DFT results

compound & space group & case & functional & remark & result \\
\hline
rhombohedral LaAlO$_{3}$ & R-3c & (Hf$_\text{Al}$–V$_\text{O}$) defect complex & DFT-HSE06 & - & binding energy (positive if they attract) (Fermi level at the conduction band's bottom) 0.79 eV; binding energy (positive if they attract) (between neutral defects) 0.51 eV \\
CaSb2Te4 & R-3m & holes & HSE06+SOC & - & highest power factor over relaxation time (with a coefficient of at least 100 microvolt per K, 900 K) 13 ×10¹⁰ W/(m K² s) \\
Ir$_{2}$O$_{2}$F$_{3}$ & C2/c & - & DFT-HSE06 & - & calculated band gap 0.17 eV \\
Ti-Mn-Al compound Ti$_{4}$Mn$_{5}$Al & P4/mmm & - & DFT-r2SCAN & - & energy above hull 54 meV/atom \\
indium sulfide InS & P6$_{3}$/mmc & mobile holes (h⁺) & r2SCAN+SOC & - & Seebeck coefficient at 300 K (doping 1e+21 per cm³) 32 μV/K \\
lanthanum technetium platinum silicide La$_{2}$TcPt$_{3}$Si$_{4}$ & P-4m2 & - & DFT-r2SCAN & - & quadrupole coupling size (Tc) 12.9 MHz; highest NQR line (Tc) 2.15 MHz \\
BaLa2Rh & R3m & - & DFT-r2SCAN & - & plasma frequency 1.72 eV; rms Fermi velocity 2.49 ×10⁵ m/s; resistivity times mean free path 44.5 ×10⁻¹⁶ Ω m²; lowest plasma frequency 1.24 eV; highest plasma frequency 1.92 eV; resistivity times mean free path along best axis 37.5 ×10⁻¹⁶ Ω m² \\
Ir-Au-Zn compound IrAu$_{5}$Zn$_{6}$ & C2/m & Ir-193 Moessbauer spectrometry & DFT-r2SCAN & - & quadrupole splitting (Ir) 0.77 mm/s; field gradient Vzz (Ir) 4.85 ×10²¹ V/m²; field gradient's asymmetry (Ir) 0.42 \\
cesium calcium chromium hydride CsCa$_{2}$Cr$_{2}$H$_{11}$ & I4/mmm & - & r2SCAN+SOC & - & orbital moments (spins along c, Cr) -0.014 μB; orbital moments (spins along a, Cr) -0.015 μB \\
VFe2Pd & P4/mmm & - & r2SCAN+SOC & - & orbital moments (spins along c, Fe) 0.055 μB; orbital moments (spins along a, Fe) 0.050 μB; orbital moments (spins along a, Pd) 0.012 μB \\
Ta6MnFe & I4/mmm & - & r2SCAN+SOC & - & orbital moments (spins along c, Mn) -0.003 μB \\
R-3m YOF(0001) on R-3m Bi2Te3(0001) & - & - & r2SCAN+rVV10 with HSE06 band edges & - & valence offset (film less substrate) -2.27 eV; conduction offset (film less substrate) 4.30 eV \\
amorphous Ni$_{66}$W$_{34}$ (at.%) & - & - & DFT-r2SCAN & a learned potential made the glass; the density missed its lab check & Young's modulus 155.720 GPa; mean coordination by solid-angle shells 12.240; mean bond length by solid-angle shells 2.592 Å \\
alpha-ZrW$_{2}$O$_{8}$ & - & point defect W$_\text{Zr}$ & r2SCAN with HSE06 band edges & further charges may be stable & transition level above valence band (+2/+1) 3.09 eV; transition level below conduction band (+2/+1) 2.09 eV; transition level above valence band (+1/0) 3.69 eV; transition level below conduction band (+1/0) 1.49 eV; transition level above valence band (0/-1) 4.27 eV; transition level below conduction band (0/-1) 0.91 eV \\
SrCu2O4 & I41/a & holes & HSE06+SOC & The holes are so heavy that they may hop rather than move in bands, which the calculation assumes & Seebeck coefficient at 300 K (doping 1e+18 per cm³) 857 μV/K; Seebeck coefficient at 300 K (doping 1e+19 per cm³) 658 μV/K; Seebeck coefficient at 300 K (doping 1e+20 per cm³) 460 μV/K; Seebeck coefficient at 300 K (doping 1e+21 per cm³) 262 μV/K \\
Mg-Ir-Al compound Mg$_{2}$IrAl & P6$_{3}$/mmc & - & DFT-r2SCAN & - & quadrupole coupling size (Ir) 172 MHz; highest NQR line (Ir) 86.2 MHz \\